First-principles data

PBEsol gives tetragonal Cs₂PbMgBr₆ in P4/mmm, #123 a hole conductivity effective mass (directional harmonic mean) of 0.185 m0.
PBEsol predicts that orthorhombic TiWO₅ in Pmc2₁, #26 (remark: doubtful) has an electron band mass of 1.43 m0.
SevenNet-0 (machine-learned potential) gives tetragonal TiVO₄ in I-4m2, #119 (started as Imm2) a lowest q = 0 optical phonon frequency ν_opt (minus sign if imaginary) of -76.31 cm⁻¹.
PBEsol+D3 gives trigonal Mg₂CdZn₃O₆ in P3m1, #156 (-1% biaxial strain in the (11-20) plane) a hole conductivity effective mass (directional harmonic mean) of 1.099 m0, a ΔE vs. the undeformed cell of 2.301 meV per atom and a ⟨σ∥⟩ (tension positive) of -3.597 GPa.
PBEsol gives Pb2FeTaO6 in P4/mmm (remark: not the ground state) a volume of 12.6 Å³/atom.
PBE+D4 predicts that trigonal Al₃P₂Sb in P3m1, #156 has a ΔHf of -0.36 eV per atom.
LDA gives orthorhombic PtPdSi₂ in Pmn2₁, #31 (-1% uniaxial strain along [100]) a lattice parameter a of 3.492 Å, a unit cell dimension b of 5.559 Å, a cell length c of 5.982 Å, a crystallographic density Dx of 10.23 g/cc, a nearest-neighbor distance averaged over all atoms of 2.417 Å and a minimum distance from Pd to its nearest neighbors of 2.411 Å.
PBE gives a sheet of Re3Te2Se2Br (+0.5% biaxial strain in its plane) an ionization potential (IP) of 5.94 eV.
PBEsol predicts that tetragonal In₂PAs in P-4m2, #115 has a volume of 26.8 Å³/atom.
GW (G0W0@PBEsol) gives KO3Br in R3m a calculated energy gap of 6.60 eV.
PBE+D3(BJ) predicts that monoclinic Ge₂SiN₄ in Pm, #6 (+2% uniaxial strain along [010]) (remark: doubtful) has a hole conductivity effective mass (directional harmonic mean) of 1.172 m0.
PET-OMat-S (machine-learned potential) predicts that monoclinic SnWO₅ in Pm, #6 has a lowest q = 0 optical phonon frequency ν_opt (minus sign if imaginary) of 51.01 cm⁻¹.
GFN1-xTB (tight binding) predicts that tetragonal Al₄PSbAs₂ in I-4, #82 (+2.4% biaxial strain in the (001) plane) has a ΔE vs. the undeformed cell of 5.792 meV per atom and a ⟨σ∥⟩ (tension positive) of 1.663 GPa.
WC predicts that Sc3TiO6 in P-62m (on the lattice of Y3TiO6) has a magnetic moment per atom of 0.04 μB/atom.
r2SCAN gives a sheet of GaSBr (+1% biaxial strain in its plane) (remark: without LO-TO splitting) a highest optical phonon frequency at Γ of 344 cm⁻¹.
PBE predicts that AlCu2InO4 in P2/m has a crystallographic density Dx of 5.664 g/cc, a nearest-neighbor distance averaged over all atoms of 1.910 Å, a lattice parameter a of 5.475 Å, a unit cell dimension b of 3.103 Å, a cell length c of 6.043 Å and a lattice parameter β (conventional cell) of 108.1 deg.
MS2 gives PbGe2SnTe5 in P3m1 (P3m1 order with 40% unlike pairs) (remark: doubtful: it includes the strain energy of another functional's geometry) a total energy minus that of the P3m1 configuration in which 20% of pairs are unlike of 6.419 meV per atom.
GW (G0W0@LDA) gives trigonal W₂SeTe₃ in P3m1, #156 (-1.6% biaxial strain in the (0001) plane) a calculated energy gap of 0.99 eV.
AM05 predicts that monoclinic TaNbP₄ in Cm, #8 (+2.4% uniaxial strain along [100]) has a volume of 15.7 Å³/atom.
PBEsol predicts that a two-dimensional (2D) nanosheet of WTaS₂Te₂ has a ΔHf of -0.53 eV per atom.
PBEsol predicts that ScBN2 in P3m1 (remark: doubtful) has an electron band mass of 0.94 m0.
LDA predicts that Cr3Ru3P2 in Pm has a calculated energy gap of 0.00 eV.
PBE+D3(BJ) predicts that trigonal TiMoS₂Se₂ in P3m1, #156 (+1.5% uniaxial strain along [11-20]) has an average strain perpendicular to the loading direction of -0.329 %.
PBE gives VNiSi4 in R-3m a D(E) averaged from about 0.2 eV below to about 0.2 eV above EF of 0.573 states/eV per atom.